Computed values

Within HISS, a Ge monovacancy in the vicinity of the Si0.75Ge0.25(001)/SiO2 interface with Si0.75Ge0.25 epitaxially strained to Si (in the Si0.75Ge0.25, 6.3 Å away from interface 1, site bonded to 1 germanium and 3 silicon atoms) (remark: one site in one model; the same calculation in HSE06 missed its lab check) is found to have a thermodynamic charge transition level ε(0/-1) referenced to the Si0.75Ge0.25 valence band maximum of 0.52 eV.